Computed values

- La3Zn2Al3 in Cmcm: DFT (r2SCAN) V/N 25 Å3/atom
- orthorhombic ZrCrFe in Amm2, #38: DFT (r2SCAN) V/N 15 Å3/atom
- TiAg2Zn4 in Cmmm: DFT (r2SCAN) V/N 16 Å3/atom
- monoclinic Mg<sub>2</sub>Pt<sub>4</sub>Zn<sub>3</sub> in C2/m, #12: DFT (r2SCAN) V/N 15 Å3/atom
- orthorhombic Cs<sub>2</sub>Ce<sub>2</sub>S<sub>5</sub> in Cmce, #64: r²SCAN+rVV10 V/N 28 Å3/atom
- tetragonal La<sub>2</sub>ZrPt<sub>4</sub>Ge<sub>3</sub> in P-4m2, #115: DFT (r2SCAN) V/N 20 Å3/atom
- monoclinic ScIn<sub>4</sub>I<sub>7</sub> in C2/m, #12: r²SCAN+rVV10 V/N 39 Å3/atom
- Ca2Pd7Si4 in Pmn21: DFT (r2SCAN) V/N 17 Å3/atom
- cubic VFe<sub>4</sub>Pd in F-43m, #216: DFT (r2SCAN) V/N 13 Å3/atom
- monoclinic Li<sub>2</sub>BaNb<sub>2</sub>O<sub>7</sub> in C2/m, #12: DFT (r2SCAN) V/N 12 Å3/atom
- tetragonal PdAu<sub>5</sub>Zn<sub>8</sub> in I-4, #82: DFT (r2SCAN) V/N 16 Å3/atom
- tetragonal YFeRh<sub>4</sub>Ga<sub>2</sub> in P4/mmm, #123: DFT (r2SCAN) V/N 15 Å3/atom